Calculated properties

Task: estimate the HSE06 result for a P_Zn center in chalcopyrite zinc tin phosphide.
Answer: transition level above valence band (+3/+2) 0.34 eV, transition level below conduction band (+3/+2) 1.33 eV, transition level above valence band (+2/+1) 0.59 eV, transition level below conduction band (+2/+1) 1.08 eV, transition level above valence band (+1/0) 1.08 eV and transition level below conduction band (+1/0) 0.60 eV

Task: estimate the r2SCAN+rVV10 with HSE06 band edges result for a V_O center in iodyl disulfate in P2_1/c (site 4e at 0.08 0.67 0.68) (remark: further charges may be stable).
Answer: transition level above valence band (+2/0) 1.54 eV and transition level below conduction band (+2/0) 2.80 eV

Q: What does DD-RSH-CAM give for a H_i center in weberite-type O7TaY3 in C222_1?
A: The transition level above valence band (+1/-1) is 4.25 eV and the transition level below conduction band (+1/-1) is 2.25 eV.

Q: What does r2SCAN give for V_C–S_C in diamond (carbon) (remark: at or just beyond a band edge in HSE06)?
A: The transition level above valence band (+1/0) is -0.21 eV.

Q: What does DD-RSH-CAM give for S vacancy in Zr2SeS3 in C2/m (site 4i at 0.37 0 0.05) (remark: further charges may be stable)?
A: The transition level above valence band (+2/+1) is 1.45 eV, the transition level below conduction band (+2/+1) is 0.05 eV, the transition level above valence band (+1/0) is 1.49 eV and the transition level below conduction band (+1/0) is 0.01 eV.

Task: estimate the r2SCAN+rVV10 with HSE06 band edges result for a V_Sb center in AlGaSb2 in R3m (site 3a at 0 0 0.63).
Answer: transition level above valence band (-1/-2) 0.54 eV, transition level below conduction band (-1/-2) 0.51 eV, transition level above valence band (-2/-3) 0.63 eV and transition level below conduction band (-2/-3) 0.42 eV

Q: What does HSE06 give for a Ga_Ge center in Ge7Si25 in P1 (site 1a at 1.0 0.99 0.25)?
A: The transition level above valence band (0/-1) is 0.03 eV and the transition level below conduction band (0/-1) is 1.03 eV.

Q: What does HSE06 give for a P_Si center in Ca2O10Si2SnTi in P-1 (remark: further charges may be stable)?
A: The transition level above valence band (+1/0) is 4.05 eV and the transition level below conduction band (+1/0) is 0.99 eV.